Simulation summary

crystal & space group & system & theory & result \\
\hline
LaCo2AsN & Cmcm & - & DFT (PBEsol) & electronic DOS in a window of about ±0.4 eV centered on the Fermi energy 0.806 states/eV per atom; near-E$_F$ spin polarization -6.76 %; maximum local spin moment 0.615 μB \\
ordered Zr$_2$Ga$_{0.5}$Al$_{0.5}$ & P4/mcc, #124 & - & HSE06 hybrid DFT & electronic DOS in a window of about ±0.4 eV centered on the Fermi energy 0.842 states/eV per atom \\
ZrAgAl & P31m, #157 & neutral Ag self-interstitial, supercell size: 27 atoms & r²SCAN+SOC & electronic DOS in a window of about ±0.4 eV centered on the Fermi energy 0.536 states/eV per atom \\
Ir$_2$Ni & Pnma, #62 & neutral missing Ir atom (site 1 of 2), supercell size: 24 atoms & r2SCAN meta-GGA & electronic DOS in a window of about ±0.4 eV centered on the Fermi energy 1.283 states/eV per atom \\
mitrofanovite Pt$_3$Te$_4$ & - & - & r²SCAN-L & electronic DOS in a window of about ±0.4 eV centered on the Fermi energy 0.354 states/eV per atom \\
Hf$_4$Ti$_3$CN$_6$ & R3m, #160 & - & DFT-LDA & electronic DOS in a window of about ±0.4 eV centered on the Fermi energy 0.340 states/eV per atom \\
rock-salt HfN & Fm-3m & Zr substituting for Hf, 1 in 27 & r2SCAN meta-GGA & electronic DOS in a window of about ±0.4 eV centered on the Fermi energy 0.280 states/eV per atom \\
La$_4$Al$_2$O & I4/mmm, #139 & - & r²SCAN+D3(BJ) & electronic DOS in a window of about ±0.4 eV centered on the Fermi energy 0.821 states/eV per atom \\